Calculated properties

1. NaWO$_{3}$(2 1 0) surface (Pm-3m): r2SCAN surface energy 1.43 J/m2
2. CaYCuCl$_{6}$(0001) surface (P312): r2SCAN+rVV10 surface energy 0.09 J/m2
3. NbSeS(0001) surface (P6$_{3}$/mmc): PBE surface energy 0.01 J/m2
4. AcAgO$_{2}$(01-12) surface (R-3m): r2SCAN surface energy 0.55 J/m2
5. K2Ru3Rh3P5 (I-4m2), (001) surface, another cut: r2SCAN+rVV10 surface energy 0.81 J/m2
6. Th$_{2}$SbN$_{2}$(1 0 1) surface (I4/mmm): r2SCAN+rVV10 surface energy 1.08 J/m2
7. B2 PdBe(1 1 0) surface: PBE surface energy 1.63 J/m2
8. MgCuSn (F-43m), (110) surface: r2SCAN surface energy 1.00 J/m2